HSE06-D3(BJ)//r2SCAN+rVV10 gives the reaction O-H* + O-Mg(C5H5)* → (O)2Mg* + CpH (later ligand exchange; following O-H* + MgCp2 → O-Mg(C5H5)* + CpH; the grafted Mg is bonded to one O and one OH of the surface) on α-cristobalite SiO2(101) with 4.9 single silanols per nm² (1.63 nm² cell) (remark: not checked against measurements; may be largely strain) an E(separated products) − E(initial state) of 0.83 eV, an E_adsorbed products − E_reactants, before desorption of -0.09 eV and a ΔE for desorption of the volatile product of 0.92 eV.
RPBE//rev-vdW-DF2 gives the reaction H2* → 2 H* on Al-terminated Al3Ta(110) precovered with 10.0 C per nm² (1.4 nm² cell) (remark: not checked against measurements; the surface itself rearranges; the layer rearranges into a lower form than its reference; may include a further rebuilding of the surface; the products may have a lower form, or attract) a reaction energy at infinite separation of the adsorbed species of -0.57 eV.
r2SCAN+rVV10//rev-vdW-DF2 gives the fragmentation of adsorbed CH₂OH into CH₂ and OH adspecies on Al-terminated Ni₂Al₃(101̄1) (remark: not checked against measurements) a reaction energy at infinite separation of the adsorbed species of -1.81 eV.
ωB97M-V//r2SCAN+rVV10 gives the etch step HBr(g) → Br (on 1 Al) + H (on 1 O), with the surface's O-Al and O-Al formed (HBr splitting its H-Br bond, starting over Al and O) on bare alpha-Al₂O₃(0001) (1.37 nm² cell) (remark: not checked against measurements) a reaction energy ΔEr from the isolated reactants to the product of -2.06 eV and an E_product − E_reactants for the same dissociation (reactants separated, product the lowest in energy found and possibly bonded otherwise than written) of -2.21 eV.
optB88-vdW//rev-vdW-DF2 predicts that the reaction AlI* → Al* + I* on Al-terminated D023-ZrAl3(110) (remark: this method puts whole depositions too far uphill) has a reaction energy at infinite separation of the adsorbed species of -0.41 eV.
r2SCAN+rVV10//rev-vdW-DF2 predicts that the reaction AlH2(acac)* → AlH(acac)* + H* on Pt(111) (acac: acetylacetonate) (remark: this method puts whole depositions too far uphill; a pose with a barely broken bond is lower) has a reaction energy at infinite separation of the adsorbed species of -3.08 eV.
rev-vdW-DF2 gives *N₂H₄ → *NH₂NH + *H on PF₃*-precovered Ir(111), 2.9 PF₃* nm⁻² (1.03 nm² cell) (remark: not checked against measurements) a reaction energy at infinite separation of the adsorbed species of -0.20 eV.
optB88-vdW//rev-vdW-DF2 gives the reaction AlH₃Cl* + Cu* → AlH₂Cl* + CuH* on Al/Cu-terminated θ-CuAl₂(101) (remark: this method puts whole depositions too far uphill) a reaction energy at infinite separation of the adsorbed species of -0.19 eV.
rev-vdW-DF2 on r2SCAN+rVV10 geometries predicts that the reaction B-O + HCl → B-Cl + H-O of one molecule with one B-O bond in borosilicate glass (Si₃₀B₈O₇₂ model, Si:B = 15:4) (at one 1.37 Å bond picked for a low product, with the attacked B bonded to 3 O, and the leaving O to 2 B at an angle of 130° to the bond) (remark: the same calculation in r2SCAN+rVV10 missed its lab check on reaction energies; the glass is a bond-switching model) has an overall reaction energy from the free gas molecule and guest-free glass to the product (negative if downhill) of -0.43 eV.
rev-vdW-DF2 gives the reaction CH2CC* → CHCC* + H* on Al/Cu-terminated η2-CuAl(001) (axes b < c < a) (remark: not checked against measurements) a reaction energy at infinite separation of the adsorbed species of 0.56 eV.
RPBE//rev-vdW-DF2 gives the reaction Ti(cyclo[CCHCHCHCH])Cl3* → TiCl3* + cyclo[CCHCHCHCH]* on Si-terminated C49-TiSi2(021) (axes a < c < b) (remark: this method puts whole depositions too far uphill; the surface itself rearranges) a reaction energy at infinite separation of the adsorbed species of 0.94 eV.
RPBE//rev-vdW-DF2 predicts that the reaction TiO(a) → Ti(a) + O(a) on TiN(100) with a mixed N/Ti termination (remark: this method puts whole depositions too far uphill) has a reaction energy at infinite separation of the adsorbed species of 2.02 eV.